DFT results

Lu3ScTe3O4 in Amm2 by r2SCAN meta-GGA -> energy of formation -2.72 eV/atom
Cd₃MgSe₄ in #215 by DFT-LDA -> energy of formation -0.71 eV/atom
Lu3ScC2F4 in Cm by r2SCAN+D3(BJ) -> energy of formation -2.67 eV/atom
Ru3InSi2 in P4/mmm by optB88-vdW (remark: doubtful: it includes the strain energy of another functional's geometry) -> energy of formation -0.30 eV/atom
Ta₄Ti₃ZrSi₄ in #107 by r2SCAN meta-GGA -> energy of formation -0.59 eV/atom
LaCaNaBr₆ in #143 by HSE06 hybrid DFT -> energy of formation -2.13 eV/atom
Mo₃Ti₃Ge₂Si in #189 by DFT (PBEsol) -> energy of formation -0.57 eV/atom
Cu₄BeS₄Te in #160 by DFT (PBEsol) -> energy of formation -0.33 eV/atom